Simulation summary

Within PBEsol on HSE06 geometries, the B_Ga–Be_Ga complex in Ga1 N1 (charge 0, spin 1/2, about Cs symmetry, nucleus: Ga with 4 N at 1.94 to 1.98 Å, 4.02 Å from the atom with the most spin, mean of 2 alike) is found to have a quadrupole coupling eQVzz/h of ⁶⁹Ga of -8.69 MHz and a net spin on the atom (in its Voronoi cell) of 0.006 electrons.